Compound	Symmetry	Case	Method	Result
m-hafnium oxide	-	Sr_Hf–N_O pair, charge +3, on the O site with 3 Hf at 2.04 to 2.14 Å, atom: Sr with 8 O at 2.18 to 3.05 Å and 1 N at 2.71 Å, part of the defect	r2SCAN meta-GGA	Sr Bader charge q (ground state) 1.59 e
ordered Hf₀.₅Zr₀.₅O₂	Pc, no. 7	W_Hf–Sr_Hf pair, polar orthorhombic phase, Hf and Zr in alternate (001) planes, charge 0, atom: Sr with 8 O at 2.26 to 3.07 Å, part of the defect	r2SCAN meta-GGA	Sr Bader charge q (ground state) 1.59 e
single Sr atom on freestanding 1T-HfSe₂ monolayer with one Se vacancy in the top Se layer	-	adatom binding site reached from the lower side	r²SCAN+rVV10	Bader charge of Sr 1.53 e; Hirshfeld atomic spin moment, Sr 0.03 μ_B; total spin moment of the cell 2 μ_B; nearest-neighbor Sr–Se distance 2.85 Å